Simulation summary

We ran r²SCAN+rVV10 with HSE06 band edges on a film of hexagonal ZnO(11$\bar{2}$0) on tetragonal CuGaS$_2$(101) and found that its valence band step from the substrate to the film is -1.60 eV and its conduction band step from the substrate to the film is -1.27 eV.
When Fm-3m NaCl(100) on F-43m AlP(100) is calculated with r²SCAN+rVV10, the ideal work of separation (W$_{sep}$) is 0.541 J/m², the shortest film–substrate distance is 2.77 Å and the dipole-induced potential shift at the interface is -2.42 eV.
We ran r²SCAN+rVV10 with HSE06 band edges on P63/mmc MnAs(10-10) on Fm-3m NaCl(100) (remark: this method failed a lab check: a barrier's change between two metals on one substrate) and found that its barrier height Φ$_{Bn}$ is 3.76 eV and its barrier height Φ$_{Bp}$ is 2.93 eV.
When the tetragonal ZrO$_2$(001)/tetragonal CuGaS$_2$(110) interface, coincidence cell 2 is calculated with r²SCAN+rVV10, the ideal work of separation (W$_{sep}$) is 1.10 J/m², the shortest film–substrate distance is 1.88 Å and the dipole-induced potential shift at the interface is -0.420 eV.
We ran DFT-PBEsol on Lu$_2$HfTi$_3$Ga$_3$N$_3$ (Cm) (partner: Cu(111)) and found that its work of adhesion to Cu(111) (PBEsol) is 3.53 J/m² and its W$_{ad}$/W$_{coh}$ with Cu(111) (PBEsol) is 1.07.
When the (001) surface of ZrNi2RuBe2 (Cmmm) (no spin) is calculated with DFT-r2SCAN, the surface energy per unit area is 2.5 J/m².
When P6222 NbGe2(10-10) on F-43m SiC(110) is calculated with r²SCAN+rVV10, the shortest film–substrate distance is 2.07 Å and the dipole-induced potential shift at the interface is -1.38 eV.
We ran r²SCAN+rVV10 on the orthorhombic YSi(111)/tetragonal ZnF$_2$(110) interface (remark: this method failed a lab check: work of separation) and found that its ideal work of separation (W$_{sep}$) is 1.45 J/m².
We ran DFT-r2SCAN on Hf3TaN (Pm-3m) and found that its bulk modulus B is 176 GPa.
When PbYTaO$_6$ (C2/c) is calculated with DFT-r2SCAN, the mass per unit volume is 8.13 g/cc and the cohesive energy is 6.15 eV atom⁻¹.
When Au(111) on In2O3(01−12) (corundum structure) is calculated with r²SCAN+rVV10 (remark: this method failed a lab check: a work of adhesion's change between two substrates), the separation work is 1.27 J/m², the min(W$_{sep}$, 2γ_metal) is 1.27 J/m² and the wetting angle is 87.7 degrees.
When the hexagonal BN(0001)/cubic CeO$_2$(111) interface, coincidence cell 2 is calculated with r²SCAN+rVV10, the ideal work of separation (W$_{sep}$) is 0.412 J/m², the shortest film–substrate distance is 1.53 Å and the dipole-induced potential shift at the interface is 0.564 eV.
We ran DFT-r2SCAN on MgTi$_2$O$_4$ (P4$_1$2$_1$2) and found that its formation energy is -3.1 eV atom⁻¹.
We ran DFT-r2SCAN on Hf$_2$Si (I4/mcm) and found that its magnetic moment is 0.0 μB/atom.
When Fm-3m NaI(100) on Pn-3m SiC2N4(100), fit 2 is calculated with r²SCAN+rVV10, the ideal work of separation (W$_{sep}$) is 0.526 J/m², the shortest film–substrate distance is 2.28 Å and the dipole-induced potential shift at the interface is -2.54 eV.
When NiTi$_2$Te$_6$ (P$\bar{3}$m1) (partner: SrTiO3(001)) is calculated with r²SCAN+rVV10, the work of adhesion W$_{ad}$ on SrTiO$_3$(001) (r2SCAN+rVV10) is 0.44 J/m².
We ran r²SCAN+rVV10 with HSE06 band edges on Fm-3m MgO(100) on Pm-3m SrTiO3(100) and found that its valence band step from the substrate to the film is -0.339 eV and its conduction band step from the substrate to the film is 3.02 eV. In the lab, the interface of MgO with SrTiO3 shows a valence band offset of 0 eV (in size).
When the interface of Sn$_{0.125}$Ge$_{0.875}$ with Ge$_{0.84375}$Si$_{0.15625}$, strained to Si$_{0.25}$Ge$_{0.75}$ (001) is calculated with HSE06+SOC, the conduction band step from the first layer to the second layer is 0.139 eV, the valence band step from the second layer to the first layer is 0.420 eV and the theoretical E$_g$(second layer) is 0.899 eV.
When the TiN(001)/CaWO$_4$(001) (scheelite structure) interface is calculated with r²SCAN+rVV10 (remark: this method failed a lab check: a work of adhesion's change between two substrates), the separation work is 0.730 J/m², the min(W$_{sep}$, 2γ_metal) is 0.730 J/m² and the wetting angle is 126 degrees.
When half-Heusler TiFeSb is calculated with DFT-r2SCAN, the modulus of rigidity is 65 GPa and the Young's modulus is 160 GPa.
When Fm-3m Ca(111) on P63mc AlN(10-10) is calculated with r²SCAN+rVV10 with HSE06 band edges (remark: this method failed a lab check: a barrier's change between two metals on one substrate), the barrier height Φ$_{Bn}$ is 2.24 eV and the barrier height Φ$_{Bp}$ is 3.41 eV.
We ran r²SCAN+rVV10 on Pbcn MgNb2O6(100) on Cmcm Ta3N5(110) and found that its ideal work of separation (W$_{sep}$) is 1.47 J/m², its shortest film–substrate distance is 2.11 Å and its dipole-induced potential shift at the interface is -1.51 eV.
We ran r²SCAN+rVV10 with HSE06 band edges on Im-3m Mo(100) on R-3c Al2O3(01-12) (remark: this method failed a lab check: a barrier's change between two metals on one substrate) and found that its barrier height Φ$_{Bn}$ is 3.35 eV and its barrier height Φ$_{Bp}$ is 4.84 eV.
We ran r²SCAN+rVV10 on the hexagonal AlB$_2$(10$\bar{1}$2)/tetragonal SnO$_2$(110) interface, coincidence cell 2 (remark: this method failed a lab check: work of separation) and found that its ideal work of separation (W$_{sep}$) is 2.04 J/m².
We ran r²SCAN with HSE06 band edges on the Cd/InP(001) contact (remark: this method failed a lab check: a barrier's change between two contacts on one III–V crystal; this method failed a lab check: a barrier's change between two nitrides or other such compounds on Si or Ge) and found that its barrier height Φ$_{Bn}$ is 0.703 eV and its barrier height Φ$_{Bp}$ is 0.633 eV.
When Zr on Ge(001) is calculated with r²SCAN with HSE06 band edges, the barrier height Φ$_{Bn}$ is 0.287 eV and the barrier height Φ$_{Bp}$ is 0.366 eV.
When the orthorhombic perovskite SrRuO$_3$(100)/cubic LaAlO$_3$(110) interface is calculated with r²SCAN+rVV10 (remark: this method failed a lab check: work of separation), the ideal work of separation (W$_{sep}$) is 3.61 J/m².
We ran DFT-r2SCAN on BiGaGe$_7$O$_{18}$ (P$\bar{1}$) and found that its mass per unit volume is 6.73 g/cc, its signed distance to the hull of all other phases (positive above) is 43 meV atom⁻¹ and its cohesive energy is 4.78 eV atom⁻¹.
When Sr$_7$In$_3$O$_2$(1 1 0) surface (Cmmm) is calculated with DFT-r2SCAN, the workfunction is 2.4 eV.
When Ia-3 Gd2O3(110) on Cmcm InPO4(001) is calculated with r²SCAN+rVV10, the dipole-induced potential shift at the interface is -1.89 eV.
We ran r²SCAN+rVV10 with HSE06 band edges on L21 Co$_2$FeAl(111) on a trigonal MgI$_2$(0001) substrate (remark: this method failed a lab check: a barrier's change between two metals on one substrate) and found that its barrier height Φ$_{Bn}$ is 0.789 eV and its barrier height Φ$_{Bp}$ is 3.35 eV.
When Pm-3m BaMoO3(100) on Fm-3m CaS(100) is calculated with r²SCAN+rVV10 (remark: this method failed a lab check: work of separation), the ideal work of separation (W$_{sep}$) is 1.95 J/m².